Compound; Symmetry; Case; Method; Remark; Result
NbRu2Pt; P4/mmm; -; DFT-r2SCAN; -; DOS near EF (about ±0.4 eV) 0.725 states/eV per atom
MgCuSnS4; Imma, No. 74; Bi_Mg defect, 1 in every 4 substituted; DFT-r2SCAN; -; DOS near EF (about ±0.4 eV) 0.511 states/eV per atom
Hf5SnSb2; I4/mcm, No. 140; -; DFT-HSE06; -; DOS near EF (about ±0.4 eV) 0.546 states/eV per atom
BaPdAg2Ga4; R-3m, No. 166; Li_Pd defect, 1 in every 4 substituted; DFT-r2SCAN; -; DOS near EF (about ±0.4 eV) 0.370 states/eV per atom
Hf2TiTe6; -; V_Te× defect (next to 3 Hf) in a sheet, calculated in a cell of 27 atoms; r²SCAN+SOC; -; DOS near EF (about ±0.4 eV) 0.503 states/eV per atom
Ti; P6/mmm; Bi substituting for Ti (11-fold site), 1 in 36; MS1; -; DOS near EF (about ±0.4 eV) 1.068 states/eV per atom
titanium monosulfide (TiS); P-6m2, No. 187; I_S defect, 1 in every 27 substituted; DFT-PBEsol; -; DOS near EF (about ±0.4 eV) 0.340 states/eV per atom
EuPt4In; F-43m, No. 216; Ba_Eu defect, 1 in every 4 substituted; DFT-r2SCAN; -; "DOS near EF (about ±0.4 eV) 1.136 states/eV per atom; spin polarization near EF 68.92 %; total spin moment ms of the cell 19.99 μB; maximum local spin moment 6.712 μB"
La5YAs6; C2/m, No. 12; V_As× defect (site 1 of 2), calculated in a cell of 36 atoms; DFT-PBEsol; -; DOS near EF (about ±0.4 eV) 0.275 states/eV per atom
Ir2PtNiAl4; P4mm; Ru substituting for Ir (8-fold site), 1 in 8; DFT-PBEsol; -; DOS near EF (about ±0.4 eV) 0.303 states/eV per atom
BaCu6As2; P4/mmm, No. 123; Ge_As defect, 1 in every 8 substituted; r²SCAN+SOC; -; DOS near EF (about ±0.4 eV) 0.296 states/eV per atom
In5GaN4As2; Cm, No. 8; V_In× defect (site 2 of 5), calculated in a cell of 24 atoms; DFT-PBEsol; doubtful: it relaxed to a cell whose proportions differ from the given one's by over 8%; DOS near EF (about ±0.4 eV) 0.186 states/eV per atom
RuPt; P4/nmm, No. 129; Ru_Pt× defect, calculated in a cell of 36 atoms; DFT-PBEsol; -; DOS near EF (about ±0.4 eV) 0.974 states/eV per atom
Co4GaAl3; Pmmm, No. 47; Fe_Al defect (site 2 of 2), 1 in every 12 substituted; r²SCAN+rVV10; doubtful; "DOS near EF (about ±0.4 eV) 0.335 states/eV per atom; spin polarization near EF 31.03 %; total spin moment ms of the cell 6.755 μB; maximum local spin moment 3.094 μB"
Ti2WGe2; P4/mbm, No. 127; vanadium substitutional on Ti, 1 in every 12 substituted; SG4; -; DOS near EF (about ±0.4 eV) 0.504 states/eV per atom
Nb2CSe2; -; two-dimensional structure; DFT-PBEsol; -; DOS near EF (about ±0.4 eV) 0.227 states/eV per atom